Simulation summary

t-phase HfO$_2$ (P42/nmc) doped with 12.5% Al (cation-site basis) and 6.25% F (anion-site basis), fully relaxed, single Hf$_{28}$Al$_4$O$_{60}$F$_4$ SQS
functional: DFT-LDA
remark: the same calculation in r2SCAN+rVV10 missed its lab check; a more distorted form of the stress-free polar phase is lower; the tetragonal cell is distorted, and is tetragonal only on average
energy relative to the polar Pca21 phase: -20.9 meV per formula unit

antipolar orthorhombic (Pbca) Hf0.5Zr0.5O2 with Ti on 18.8% of the cation sites, stress-free, one quasi-random Hf13Zr13Ti6O64 cell
functional: r2SCAN meta-GGA
remark: not checked against measurements
energy relative to the polar Pca21 phase: 2.9 meV per formula unit

oxygen-deficient, lanthanum-doped ZrO$_2$ in the tetragonal P42/nmc structure (compensating vacancies on 1.56% of O sites, dopants on 6.25% of cation sites and filling one by one the adjacent cation layers stacked along b of the polar cell), fully relaxed Zr$_{30}$La$_2$O$_{63}$ supercell
functional: DFT-LDA
remark: the same calculation in r2SCAN+rVV10 missed its lab check
energy relative to the polar Pca21 phase: -12.5 meV per formula unit

t-phase HfO$_2$ (P42/nmc) doped with 3.12% Sc (cation-site basis) and 1.56% F (anion-site basis), fully relaxed, single Hf$_{31}$ScO$_{63}$F SQS
functional: DFT (PBEsol)
remark: the same calculation in r2SCAN+rVV10 missed its lab check
energy relative to the polar Pca21 phase: 77.1 meV per formula unit

Y-doped antipolar orthorhombic Pbca Hf$_{0.5}$Zr$_{0.5}$O$_2$ with 18.8% Y on the cation sites and 4.69% charge-compensating O vacancies on the O sites, fully relaxed, single Hf$_{13}$Zr$_{13}$Y$_6$O$_{61}$ SQS
functional: r2SCAN meta-GGA
remark: not checked against measurements; the polar phase is strongly distorted; a more distorted form of the stress-free polar phase is lower; the antipolar phase is strongly distorted; a more distorted form of the stress-free antipolar phase is lower
energy relative to the polar Pca21 phase: -21.7 meV per formula unit

Si:HfO$_2$, monoclinic P21/c, with Si on 6.25% of cation sites and uncompensated V_O on 3.12% of O sites, fully relaxed, single Hf$_{30}$Si$_2$O$_{62}$ SQS
functional: r2SCAN meta-GGA
remark: not checked against measurements
energy relative to the polar Pca21 phase: -79.8 meV per formula unit

t-phase HfO$_2$ (P42/nmc) doped with 3.12% V (cation-site basis) and 1.56% N (anion-site basis), fully relaxed, single Hf$_{31}$VO$_{63}$N SQS
functional: DFT (PBEsol)
remark: the same calculation in r2SCAN+rVV10 missed its lab check; the tetragonal cell is distorted, and is tetragonal only on average
energy relative to the polar Pca21 phase: 51.9 meV per formula unit

tetragonal (P42/nmc) HfO2 with Ce on 9.38% of the cation sites, stress-free, one quasi-random Hf29Ce3O64 cell
functional: DFT-LDA
remark: the same calculation in r2SCAN+rVV10 missed its lab check
energy relative to the polar Pca21 phase: 38.1 meV per formula unit

antipolar Pbca-HfO$_2$ with 3.12% of the host cations replaced by aluminum and 3.12% by tantalum, fully relaxed, single Hf$_{30}$AlTaO$_{64}$ SQS
functional: r2SCAN meta-GGA
remark: not checked against measurements
energy relative to the polar Pca21 phase: -9.5 meV per formula unit

Zr-doped monoclinic HfO$_2$ (space group P21/c), 50% of cation sites, with the dopants filling adjacent cation planes one after another normal to the b axis of the polar phase, fully relaxed Hf$_{16}$Zr$_{16}$O$_{64}$ supercell
functional: r2SCAN meta-GGA
remark: not checked against measurements
energy relative to the polar Pca21 phase: -55.3 meV per formula unit

Gd-substituted m-phase HfO$_2$ (P21/c) with a Gd cation fraction of 6.25% and a compensating O-vacancy fraction of 1.56%, fully relaxed, single Hf$_{30}$Gd$_2$O$_{63}$ SQS
functional: DFT-LDA
remark: not checked against measurements
energy relative to the polar Pca21 phase: -34.7 meV per formula unit

Zn-doped tetragonal (P42/nmc) Hf$_{0.5}$Zr$_{0.5}$O$_2$ with Zn on 6.25% of cation sites and compensating vacancies on 3.12% of O sites, fully relaxed, single Hf$_{15}$Zr$_{15}$Zn$_2$O$_{62}$ SQS
functional: DFT-LDA
remark: the same calculation in r2SCAN+rVV10 missed its lab check
energy relative to the polar Pca21 phase: -8.0 meV per formula unit

Sn-doped monoclinic Hf$_{0.5}$Zr$_{0.5}$O$_2$ (P21/c) with 18.8% of cation sites substituted, fully relaxed, single Hf$_{13}$Zr$_{13}$Sn$_6$O$_{64}$ SQS
functional: DFT (PBEsol)
remark: not checked against measurements
energy relative to the polar Pca21 phase: -40.1 meV per formula unit

HfO$_2$ + 18.8 at.% Sn (cation basis), orthorhombic Pbca, antipolar, fully relaxed, single Hf$_{26}$Sn$_6$O$_{64}$ SQS
functional: r2SCAN+rVV10
remark: not checked against measurements
energy relative to the polar Pca21 phase: -14.8 meV per formula unit

antipolar orthorhombic (Pbca) HfO2 with Ce on 25% of the cation sites, stress-free, one quasi-random Hf24Ce8O64 cell
functional: HSE06 on r2SCAN+rVV10 geometries
remark: not checked against measurements
energy relative to the polar Pca21 phase: 2.9 meV per formula unit

Sc-Ta co-doped m-HfO$_2$ (P21/c), 6.25 cat% Sc and 6.25 cat% Ta, fully relaxed, single Hf$_{28}$Sc$_2$Ta$_2$O$_{64}$ SQS
functional: r2SCAN meta-GGA
remark: not checked against measurements
energy relative to the polar Pca21 phase: -61.9 meV per formula unit

HfO$_2$ in the orthorhombic Pbcn structure with 12.5% Sc on the cation sublattice and 3.12% charge-compensating vacancies on the O sublattice, fully relaxed, single Hf$_{28}$Sc$_4$O$_{62}$ SQS
functional: HSE06 on r2SCAN+rVV10 geometries
remark: not checked against measurements
energy relative to the polar Pca21 phase: 26.0 meV per formula unit

tetragonal (P42/nmc) HfO2 with La on 12.5% of the cation sites and compensating vacancies on 3.12% of the O sites, stress-free, one quasi-random Hf28La4O62 cell
functional: DFT (PBEsol)
remark: the same calculation in r2SCAN+rVV10 missed its lab check; the tetragonal cell is distorted, and is tetragonal only on average; nearer to cubic than to tetragonal
energy relative to the polar Pca21 phase: -16.0 meV per formula unit

tetragonal (P42/nmc) Hf0.5Zr0.5O2 with Ce on 3.12% of the cation sites, stress-free, one quasi-random Zr16Hf15CeO64 cell
functional: DFT-LDA
remark: the same calculation in r2SCAN+rVV10 missed its lab check
energy relative to the polar Pca21 phase: 30.0 meV per formula unit

antipolar Pbca-HfO$_2$ with 3.12% of the host cations replaced by indium and 3.12% by tantalum, fully relaxed, single Hf$_{30}$InTaO$_{64}$ SQS
functional: DFT (PBEsol)
remark: not checked against measurements
energy relative to the polar Pca21 phase: -16.9 meV per formula unit

HfO$_2$:Al,Ce (antipolar Pbca, Al = 6.25% of cations, Ce = 3.12% of cations, compensating V_O = 1.56% of O sites), fully relaxed, single Hf$_{29}$Al$_2$CeO$_{63}$ SQS
functional: DFT-LDA
remark: not checked against measurements
energy relative to the polar Pca21 phase: -11.7 meV per formula unit

Al-doped tetragonal (P42/nmc) Hf$_{0.5}$Zr$_{0.5}$O$_2$ with Al on 18.8% of cation sites and compensating vacancies on 4.69% of O sites, fully relaxed, single Hf$_{13}$Zr$_{13}$Al$_6$O$_{61}$ SQS
functional: r2SCAN+rVV10
remark: this method missed its lab check; the tetragonal cell is distorted, and is tetragonal only on average
energy relative to the polar Pca21 phase: -72.4 meV per formula unit

antipolar Pbca-ZrO$_2$ with 12.5% of the host cations replaced by scandium and 12.5% by niobium, fully relaxed, single Zr$_{24}$Sc$_4$Nb$_4$O$_{64}$ SQS
functional: r2SCAN+rVV10
remark: not checked against measurements
energy relative to the polar Pca21 phase: -13.0 meV per formula unit

tetragonal (P42/nmc) ZrO2 with La on 3.12% of the cation sites and F on 1.56% of the anion sites, stress-free, one quasi-random Zr31LaO63F cell
functional: DFT (PBEsol)
remark: the same calculation in r2SCAN+rVV10 missed its lab check
energy relative to the polar Pca21 phase: 25.3 meV per formula unit

Hf$_{0.5}$Zr$_{0.5}$O$_2$:Al,Y (antipolar Pbca, Al = 6.25% of cations, Y = 6.25% of cations, compensating V_O = 3.12% of O sites), fully relaxed, single Hf$_{14}$Zr$_{14}$Al$_2$Y$_2$O$_{62}$ SQS
functional: r2SCAN+rVV10
remark: not checked against measurements
energy relative to the polar Pca21 phase: -17.6 meV per formula unit

tetragonal (P42/nmc) Hf0.5Zr0.5O2 with Cd on 9.38% of the cation sites and compensating vacancies on 4.69% of the O sites, stress-free, one quasi-random Zr15Hf14Cd3O61 cell
functional: DFT (PBEsol)
remark: the same calculation in r2SCAN+rVV10 missed its lab check; the polar phase is strongly distorted; a more distorted form of the stress-free polar phase is lower; the tetragonal cell is distorted, and is tetragonal only on average
energy relative to the polar Pca21 phase: -49.5 meV per formula unit

antipolar Pbca-ZrO$_2$ with 12.5% of the host cations replaced by indium and 12.5% by tantalum, fully relaxed, single Zr$_{24}$In$_4$Ta$_4$O$_{64}$ SQS
functional: r2SCAN+rVV10
remark: not checked against measurements
energy relative to the polar Pca21 phase: -13.3 meV per formula unit

Sn:ZrO$_2$, monoclinic P21/c, with Sn on 6.25% of cation sites and uncompensated V_O on 3.12% of O sites, fully relaxed, single Zr$_{30}$Sn$_2$O$_{62}$ SQS
functional: r2SCAN meta-GGA
remark: not checked against measurements
energy relative to the polar Pca21 phase: -28.5 meV per formula unit

monoclinic (P21/c) HfO2 with Sn on 3.12% of the cation sites and uncompensated vacancies on 3.12% of the O sites, stress-free, one quasi-random Hf31SnO62 cell
functional: r2SCAN meta-GGA
remark: not checked against measurements
energy relative to the polar Pca21 phase: -65.2 meV per formula unit

calcium-doped monoclinic ZrO$_2$, S.G. P21/c, 3.12% cation-site doping, O-site vacancies 1.56% compensating and 1.56% uncompensated, fully relaxed, single Zr$_{31}$CaO$_{62}$ SQS
functional: HSE06 on r2SCAN+rVV10 geometries
remark: not checked against measurements
energy relative to the polar Pca21 phase: -49.9 meV per formula unit

m-HfO$_2$ (space group P21/c) with substitutional Gd at 6.25% and Si at 3.12% of cation sites plus charge-compensating vacancies at 1.56% of O sites, fully relaxed, single Hf$_{29}$Gd$_2$SiO$_{63}$ SQS
functional: DFT-LDA
remark: not checked against measurements
energy relative to the polar Pca21 phase: -33.0 meV per formula unit

Pb-doped tetragonal (P42/nmc) ZrO$_2$ with Pb on 6.25% of cation sites and compensating vacancies on 3.12% of O sites, fully relaxed, single Zr$_{30}$Pb$_2$O$_{62}$ SQS
functional: r2SCAN meta-GGA
remark: the same calculation in r2SCAN+rVV10 missed its lab check
energy relative to the polar Pca21 phase: 15.2 meV per formula unit